| Compound | Space group | Functional | Volume [Å³/atom] |
|---|---|---|---|
| V3AuN | Cmmm | r2SCAN meta-GGA | 12.7 |
| hexagonal Sc3Y | No. 194 | r2SCAN meta-GGA | 27.1 |
| orthorhombic I5PtTl2 | No. 69 | r2SCAN+rVV10 | 39.2 |
| monoclinic ErK3Nd2O6 | No. 12 | r2SCAN meta-GGA | 17.0 |